Crystal & Space group & Functional & Remark & Surface energy [J/m2] \\
\hline
copper silver selenide(010) & Cmcm, #63 & r2SCAN meta-GGA & perhaps lowered by a distortion & 0.34 \\